Computed values

With DFT (r2SCAN), we obtain for the molybdenum silver silicide Mo₃Ag₂Si₅ (P4mm, No. 99) a volume per atom of 14.3 Å³/atom.
Calculations on Th5Pt4Cd (P4/mbm) with hybrid DFT (HSE06) yield a computed bandgap energy of 0.00 eV.